Calculated properties

compound & symmetry & functional & result \\
\hline
tetragonal AlFe5Mn2 & I4/mmm & r2SCAN + SOC & manganese orbital moment m_orb for S ∥ c 0.006 μ_B; aluminum orbital moment m_orb for S ∥ c -0.002 μ_B; orbital moment per Mn atom (M ∥ a) 0.009 μ_B; orbital moment per Al atom (M ∥ a) -0.002 μ_B \\
rhombohedral Fe9LaTi2 & R-3m & r2SCAN + SOC & lanthanum orbital moment m_orb for S ∥ c -0.007 μ_B; titanium orbital moment m_orb for S ∥ c -0.021 μ_B; orbital moment per La atom (M ∥ a) -0.012 μ_B \\
tetragonal Al4MnRu3 & I4/mmm & r2SCAN + SOC & orbital moment per Mn atom (M ∥ a) 0.031 μ_B; μ_orb of Mn (spins ∥ [0 1 0]) 0.029 μ_B \\
low-temperature phase manganese bismuth & - & r2SCAN + SOC & bismuth orbital moment m_orb for S ∥ c 0.055 μ_B; orbital moment per Bi atom (M ∥ a) 0.067 μ_B \\
orthorhombic CaCo5Zn7 & Imm2 & r2SCAN + SOC & calcium orbital moment m_orb for S ∥ c -0.004 μ_B; orbital moment μ_L of Ca for b-axis magnetisation -0.002 μ_B \\
hexagonal CrTe2Y6 & P-62m & r2SCAN + SOC & chromium orbital moment m_orb for S ∥ c -0.020 μ_B \\
tetragonal Al4Fe8Y & I4/mmm & r2SCAN + SOC & yttrium orbital moment m_orb for S ∥ c -0.007 μ_B; aluminum orbital moment m_orb for S ∥ c -0.003 μ_B; orbital moment per Y atom (M ∥ a) -0.011 μ_B; orbital moment per Al atom (M ∥ a) -0.001 μ_B \\
monoclinic Cu4MnPd & C2/m & r2SCAN + SOC & orbital moment μ_L of Mn for b-axis magnetisation 0.010 μ_B; orbital moment μ_L of Pd for b-axis magnetisation 0.011 μ_B; orbital moment per Mn atom for M ∥ [1 0 0.47] 0.011 μ_B; orbital moment per Pd atom for M ∥ [1 0 0.47] 0.015 μ_B \\
tetragonal AlNiPt2 & I4/mmm & r2SCAN + SOC & nickel orbital moment m_orb for S ∥ c 0.018 μ_B; orbital moment μ_L of Pt for b-axis magnetisation 0.030 μ_B; orbital moment μ_L of Ni for b-axis magnetisation 0.038 μ_B \\
tetragonal FeMn2Ru & I4/mmm & r2SCAN + SOC & orbital moment per Mn atom (M ∥ a) 0.021 μ_B; orbital moment per Ru atom (M ∥ a) 0.023 μ_B; orbital moment μ_L of Mn for b-axis magnetisation 0.017 μ_B; orbital moment μ_L of Fe for b-axis magnetisation 0.042 μ_B; orbital moment μ_L of Ru for b-axis magnetisation 0.010 μ_B \\
rhombohedral Bi2FeO6Zn & R3 & r2SCAN + SOC & orbital moment per Fe atom for M ∥ [0.17 1 0] 0.017 μ_B; orbital moment per Fe atom for M ∥ [1 0.36 0.07] 0.016 μ_B \\
tetragonal HfMnPd14 & P4/mmm & r2SCAN + SOC & manganese orbital moment m_orb for S ∥ c 0.014 μ_B; orbital moment per Mn atom (M ∥ a) 0.016 μ_B \\
Na2LiRhO4 & P2/m & r2SCAN + SOC & orbital moment per Rh atom for M ∥ [1 0 0.93] 0.027 μ_B \\
TiCoRh4Zn2 & P4/mmm & r2SCAN + SOC & rhodium orbital moment m_orb for S ∥ c 0.029 μ_B; orbital moment per Rh atom (M ∥ a) 0.024 μ_B \\
C14 NbCo2 & P63/mmc & r2SCAN + SOC & niobium orbital moment m_orb for S ∥ c 0.017 μ_B; orbital moment per Nb atom (M ∥ a) 0.006 μ_B \\
tetragonal CoMnTa4 & I422 & r2SCAN + SOC & manganese orbital moment m_orb for S ∥ c -0.024 μ_B; orbital moment per Ta atom (M ∥ a) -0.016 μ_B \\
tetragonal FeNi9Si2 & P4/mmm & r2SCAN + SOC & iron orbital moment m_orb for S ∥ c 0.050 μ_B; orbital moment per Fe atom (M ∥ a) 0.048 μ_B \\
Ca2LaNi6Pt3 & R-3m & r2SCAN + SOC & orbital moment per Ni atom (M ∥ a) 0.029 μ_B \\
hexagonal Ca3Ga3Ge2Mn & P-62m & r2SCAN + SOC & μ_orb of Mn (spins ∥ [120]) 0.013 μ_B; manganese orbital moment m_orb for S ∥ c 0.010 μ_B \\
HfVFe & Imma & r2SCAN + SOC & orbital moment per V atom (M ∥ a) -0.057 μ_B; orbital moment per Fe atom (M ∥ a) 0.038 μ_B; hafnium orbital moment m_orb for S ∥ c -0.012 μ_B; vanadium orbital moment m_orb for S ∥ c -0.040 μ_B; iron orbital moment m_orb for S ∥ c 0.046 μ_B \\
tetragonal Fe2Pd9V & P4/mmm & r2SCAN + SOC & vanadium orbital moment m_orb for S ∥ c 0.016 μ_B; iron orbital moment m_orb for S ∥ c 0.064 μ_B; orbital moment per V atom (M ∥ a) 0.019 μ_B; orbital moment per Fe atom (M ∥ a) 0.062 μ_B \\
tetragonal gadolinium niobate & I41/a & r2SCAN + SOC & gadolinium orbital moment m_orb for S ∥ c 0.015 μ_B; orbital moment per Gd atom (M ∥ a) 0.014 μ_B \\
rhombohedral CaCo2Si & R-3m & r2SCAN + SOC & silicon orbital moment m_orb for S ∥ c 0.003 μ_B; orbital moment per Si atom (M ∥ a) 0.000 μ_B \\
orthorhombic Ca2MnRh2 & Immm & r2SCAN + SOC & manganese orbital moment m_orb for S ∥ c 0.029 μ_B; orbital moment per Mn atom for M ∥ [1 −0.21 0] 0.013 μ_B \\
Zr2Mn & P-3m1 & r2SCAN + SOC & zirconium orbital moment m_orb for S ∥ c -0.012 μ_B; orbital moment per Zr atom (M ∥ a) -0.009 μ_B \\
FePd3Au2 & Cmmm & r2SCAN + SOC & orbital moment per Fe atom (M ∥ a) 0.059 μ_B; orbital moment μ_L of Fe for b-axis magnetisation 0.055 μ_B \\
tetragonal CCrMgSc2 & P4/mmm & r2SCAN + SOC & scandium orbital moment m_orb for S ∥ c 0.002 μ_B; chromium orbital moment m_orb for S ∥ c -0.008 μ_B; orbital moment per Sc atom (M ∥ a) 0.001 μ_B; orbital moment per Cr atom (M ∥ a) -0.015 μ_B \\
Mn2Pd2Au3 & C2/m & r2SCAN + SOC & orbital moment per Mn atom for M ∥ [−0.02 1 −0.01] 0.010 μ_B; orbital moment per Pd atom for M ∥ [−0.02 1 −0.01] 0.001 μ_B; orbital moment per Mn atom for M ∥ [1 0.08 0.33] 0.006 μ_B; orbital moment per Pd atom for M ∥ [1 0.08 0.33] 0.005 μ_B \\
Fe2MnGa & P4/mmm & r2SCAN + SOC & iron orbital moment m_orb for S ∥ c 0.048 μ_B; manganese orbital moment m_orb for S ∥ c 0.011 μ_B; orbital moment per Fe atom (M ∥ a) 0.050 μ_B; orbital moment per Mn atom (M ∥ a) 0.014 μ_B \\
tetragonal Al3Co2V & P4/mmm & r2SCAN + SOC & cobalt orbital moment m_orb for S ∥ c 0.024 μ_B; orbital moment per Co atom (M ∥ a) 0.033 μ_B \\
tetragonal GaMn2Ti & P4/mmm & r2SCAN + SOC & manganese orbital moment m_orb for S ∥ c 0.012 μ_B; titanium orbital moment m_orb for S ∥ c -0.014 μ_B; orbital moment per Mn atom (M ∥ a) 0.014 μ_B; orbital moment per Ti atom (M ∥ a) -0.015 μ_B \\
tetragonal Co4Pt & I4/m & r2SCAN + SOC & platinum orbital moment m_orb for S ∥ c 0.108 μ_B; orbital moment per Pt atom (M ∥ a) 0.111 μ_B \\